Computed values

crystal & functional & memory window width [V] & common logarithm of the retention lifetime in seconds & base-10 logarithm of the erase time t_erase in s \\
\hline
threefold vacancy beside Al in HfO2, 4 nm on 3 nm of SiO2 & HSE06 defect levels and relaxation energies in a Poisson and trap-rate device model & 3.73 & 3.45 & -3.15 \\